We ran r²SCAN+rVV10 on wurtzite GaN co-doped with Mg (16.7% of cation sites) and Hf (16.7% of cation sites) ((0001) film, εxx = εyy = -2%, single SQS cell (Ga32Mg8Hf8N48)) (remark: not checked against measurements) and found that its thickness-extensional coupling factor squared, k_t² is 3.7 %.
We ran r²SCAN on wurtzite-structure GaN with 12.5% of its cation sites occupied by B (stress-free, Ga42B6N48 SQS supercell, one configuration) (remark: not checked against measurements; functionals disagree widely) and found that its thickness-extensional coupling factor squared, k_t² is 0.0 %.
When La-doped wurtzite AlN (16.7% of cations replaced), dopants in full columns along [0001] (no external stress, supercell composition Al40La8N48) is calculated with PBEsol (remark: the same calculation in r2SCAN+rVV10 missed its lab check), the thickness-extensional coupling factor squared, k_t² is 2.6 %.
We ran LDA on wurtzite-structure Al0.83Sc0.17N with 4.17% of its cation sites occupied by Lu (stress-free, Al38Sc8Lu2N48 SQS supercell, one configuration) (remark: the same calculation in r2SCAN+rVV10 missed its lab check) and found that its thickness-extensional coupling factor squared, k_t² is 15.1 %.
When wurtzite AlN co-doped with Sr (25% of cation sites) and Hf (25% of cation sites) (stress-free, Al24Sr12Hf12N48 SQS supercell, one configuration) is calculated with r²SCAN+rVV10 (remark: this method missed its lab check), the thickness-extensional coupling factor squared, k_t² is 12.5 %.
When wurtzite-structure GaN with 41.7% of its cation sites occupied by Sc ((0001) film, εxx = εyy = -1%, single SQS cell (Ga28Sc20N48)) is calculated with r²SCAN (remark: not checked against measurements), the thickness-extensional coupling factor squared, k_t² is 7.5 %.
We ran r²SCAN+rVV10 on wurtzite-structure AlN with 16.7% of its cation sites occupied by In (stress-free, Al40In8N48 SQS supercell, one configuration) (remark: this method missed its lab check) and found that its thickness-extensional coupling factor squared, k_t² is 5.7 %.
We ran LDA on wurtzite Al0.75Sc0.25N co-doped with Mg (4.17% of cation sites) and Si (4.17% of cation sites) (stress-free, Al32Sc12Si2Mg2N48 SQS supercell, one configuration) (remark: the same calculation in r2SCAN+rVV10 missed its lab check) and found that its thickness-extensional coupling factor squared, k_t² is 19.7 %.
When wurtzite GaN with Nd on 4.17% of the cation sites (stress-free, one quasi-random Ga46Nd2N48 cell) is calculated with LDA (remark: not checked against measurements), the thickness-extensional coupling factor squared, k_t² is 2.1 %.
We ran PBEsol on wurtzite Al0.67Sc0.33N co-doped with Mg (8.33% of cation sites) and Ti (8.33% of cation sites) (stress-free, Al24Sc16Ti4Mg4N48 SQS supercell, one configuration) (remark: the same calculation in r2SCAN+rVV10 missed its lab check; functionals disagree widely) and found that its thickness-extensional coupling factor squared, k_t² is 51.0 %.
When wurtzite Al0.67Sc0.33N co-doped with Mg (2.08% of cation sites) and Hf (2.08% of cation sites) (stress-free, Al30Sc16HfMgN48 SQS supercell, one configuration) is calculated with PBEsol (remark: the same calculation in r2SCAN+rVV10 missed its lab check), the thickness-extensional coupling factor squared, k_t² is 26.1 %.
We ran r²SCAN on wurtzite AlN co-doped with Ca (8.33% of cation sites) and V (4.17% of cation sites) (stress-free, Al42Ca4V2N48 SQS supercell, one configuration) (remark: the same calculation in r2SCAN+rVV10 missed its lab check) and found that its thickness-extensional coupling factor squared, k_t² is 7.5 %.
When wurtzite-type AlN containing 8.33 at.% substitutional phosphorus on an anion basis (no external stress, supercell composition Al48P4N44) is calculated with r²SCAN (remark: the same calculation in r2SCAN+rVV10 missed its lab check), the thickness-extensional coupling factor squared, k_t² is 6.2 %.
We ran PBEsol on wurtzite Al0.67Sc0.33N with Zn on 12.5% of the cation sites and compensating vacancies on 4.17% of the N sites (stress-free, one quasi-random Al26Sc16Zn6N46 cell) (remark: the same calculation in r2SCAN+rVV10 missed its lab check) and found that its thickness-extensional coupling factor squared, k_t² is 23.4 %.
We ran PBEsol on wurtzite-structure Al0.67Sc0.33N with 4.17% of its cation sites occupied by La (stress-free, Al30Sc16La2N48 SQS supercell, one configuration) (remark: the same calculation in r2SCAN+rVV10 missed its lab check) and found that its thickness-extensional coupling factor squared, k_t² is 21.7 %.
When wurtzite AlN with Ga on 8.33% of the cation sites (stress-free, one quasi-random Al44Ga4N48 cell) is calculated with HSE06 (remark: the same calculation in r2SCAN+rVV10 missed its lab check), the thickness-extensional coupling factor squared, k_t² is 6.2 %.
We ran PBEsol on wurtzite-structure AlN with 41.7% of its cation sites occupied by In (stress-free, Al28In20N48 SQS supercell, one configuration) (remark: the same calculation in r2SCAN+rVV10 missed its lab check) and found that its thickness-extensional coupling factor squared, k_t² is 5.0 %.
We ran r²SCAN+rVV10 on wurtzite ZnO with Na on 4.17% of the cation sites and In on 4.17% of the cation sites (stress-free, one quasi-random Zn44Na2In2O48 cell) (remark: not checked against measurements) and found that its thickness-extensional coupling factor squared, k_t² is 10.5 %.
When wurtzite-structure ZnO with 41.7% of its cation sites occupied by Ca (stress-free, Zn28Ca20O48 SQS supercell, one configuration) is calculated with PBEsol (remark: not checked against measurements), the thickness-extensional coupling factor squared, k_t² is 31.5 %.
When wurtzite AlN co-doped with Zn (16.7% of cation sites) and Si (16.7% of cation sites) ((0001) film, εxx = εyy = +3%, single SQS cell (Al32Zn8Si8N48)) is calculated with r²SCAN (remark: the same calculation in r2SCAN+rVV10 missed its lab check), the thickness-extensional coupling factor squared, k_t² is 9.3 %.
We ran r²SCAN on Be-doped wurtzite Al0.67Sc0.33N with 6.25% cation substitution and compensating N vacancies on 2.08% of N sites (stress-free, Al29Sc16Be3N47 SQS supercell, one configuration) (remark: the same calculation in r2SCAN+rVV10 missed its lab check) and found that its thickness-extensional coupling factor squared, k_t² is 19.9 %.
When wurtzite GaN with Sc on 33.3% of the cation sites ((0001) film at +3% biaxial strain, one quasi-random Ga32Sc16N48 cell) is calculated with LDA (remark: not checked against measurements), the thickness-extensional coupling factor squared, k_t² is 27.0 %.
We ran r²SCAN on wurtzite-structure AlN with 16.7% of its cation sites occupied by B ((0001) film, εxx = εyy = 0%, single SQS cell (Al40B8N48)) (remark: the same calculation in r2SCAN+rVV10 missed its lab check) and found that its thickness-extensional coupling factor squared, k_t² is 3.3 %.
We ran r²SCAN on wurtzite ZnO with Li on 4.17% of the cation sites and Sc on 4.17% of the cation sites (stress-free, one quasi-random Zn44Li2Sc2O48 cell) (remark: not checked against measurements) and found that its thickness-extensional coupling factor squared, k_t² is 9.4 %.